| Formula | Space group | Case | Theory | Remark | Result |
|---|---|---|---|---|---|
| monoclinic O8Ti3V | C2/m | biaxially strained by -1.5% in the (100) plane | PBEsol | doubtful | density of states within about 0.4 eV of the Fermi energy 0.285 states/eV per atom; degree of spin polarisation around EF 80.04 % |
| tetragonal As3BiFe4Li4 | P4mm | -0.8% strain applied along the [001] axis | PBEsol | - | density of states within about 0.4 eV of the Fermi energy 0.664 states/eV per atom; degree of spin polarisation around EF -28.34 %; maximum local spin moment 0.384 Bohr magnetons |
| monoclinic MoNbSi8W2 | P2/m | biaxially strained by +1% in the (010) plane | LDA (VWN) | - | density of states within about 0.4 eV of the Fermi energy 0.215 states/eV per atom |
| TaMoN2 | P-3m1 | - | PBE | - | density of states within about 0.4 eV of the Fermi energy 0.426 states/eV per atom |
| tetragonal Ge6Pb5Sn | P-4m2 | - | revPBE | doubtful | density of states within about 0.4 eV of the Fermi energy 0.202 states/eV per atom |
| monoclinic N7Ti4Zr3 | C2/m | +0.8% strain applied along the [001] axis | r²SCAN+SOC | - | density of states within about 0.4 eV of the Fermi energy 0.396 states/eV per atom |
| cubic V2C (divanadium carbide) | Fd-3m | cell parameters taken from Ti2C | PBEsol | doubtful | density of states within about 0.4 eV of the Fermi energy 1.218 states/eV per atom |
| orthorhombic Mo3ReS8 | Imm2 | +5.4% shear, axes [001] and [010] | PBE+D3(BJ) | - | density of states within about 0.4 eV of the Fermi energy 0.241 states/eV per atom; E_strain 3.097 meV atom⁻¹; shearing stress 0.915 GPa |
| monoclinic Cd2O3Zn | C2/m | cell parameters taken from Sn2ZnO3 | rev-vdW-DF2 | - | density of states within about 0.4 eV of the Fermi energy 0.337 states/eV per atom |
| hexagonal Cr6Ge6Y | P6/mmm | +0.5% strain applied along the [0001] axis | PBE | - | density of states within about 0.4 eV of the Fermi energy 0.785 states/eV per atom |
| rhombohedral Al5Ta | R-3c | +0.75% strain applied along the [0001] axis | LDA | - | density of states within about 0.4 eV of the Fermi energy 0.279 states/eV per atom; uniaxial normal stress (compression negative) 1.821 GPa |
| RuNi3Si8 | P4/mmm | - | r²SCAN | doubtful | density of states within about 0.4 eV of the Fermi energy 0.231 states/eV per atom |
| orthorhombic Si8Ta7Zr | Pmmm | - | r²SCAN | - | density of states within about 0.4 eV of the Fermi energy 0.368 states/eV per atom |
| monoclinic Al10Cu3PtRh | Pm | - | PBEsol | - | density of states within about 0.4 eV of the Fermi energy 0.337 states/eV per atom |
| trigonal C3NbW2 | P3m1 | P3m1 configuration, 17% heteroatomic pairs | PW91 | - | density of states within about 0.4 eV of the Fermi energy 0.527 states/eV per atom |
| hexagonal CaCo2Mg9 | P6/mmm | +1.6% strain along [1-100], no Poisson relaxation | PBEsol | - | density of states within about 0.4 eV of the Fermi energy 0.724 states/eV per atom; E_strain 1.005 meV atom⁻¹; uniaxial normal stress (compression negative) 0.900 GPa |
| orthorhombic HfSiTa | Pnma | - | PBEsol | - | density of states within about 0.4 eV of the Fermi energy 0.504 states/eV per atom |
| La2Ru6InSi3 | Pmm2 | +1.5% uniaxial strain along [001] | PBEsol | - | density of states within about 0.4 eV of the Fermi energy 0.814 states/eV per atom; uniaxial normal stress (compression negative) 1.248 GPa |
| monoclinic C3Ge13 | Cm | - | PBE | - | density of states within about 0.4 eV of the Fermi energy 0.134 states/eV per atom |
| orthorhombic InSe4V | Pmn21 | - | PBE+D3(BJ) | doubtful: the average over energy may be far from the value at the Fermi level itself, and can even change the other way | density of states within about 0.4 eV of the Fermi energy 0.562 states/eV per atom |
| WMo3Se8 | Pm | - | LDA+SOC | - | density of states within about 0.4 eV of the Fermi energy 0.291 states/eV per atom |
| trigonal B4In2N5P | P3m1 | - | r²SCAN+rVV10 | - | density of states within about 0.4 eV of the Fermi energy 0.305 states/eV per atom |
| tetragonal Ca2Cu6P5 | I4/mmm | - | PBE+D3(BJ) | - | density of states within about 0.4 eV of the Fermi energy 0.206 states/eV per atom |
| trigonal AlHf2N3Ti2 | P-3m1 | biaxially strained by +0.75% in the (0001) plane | PBEsol | - | density of states within about 0.4 eV of the Fermi energy 0.297 states/eV per atom; E_strain 1.767 meV atom⁻¹; average in-plane stress (tensile positive) 3.188 GPa |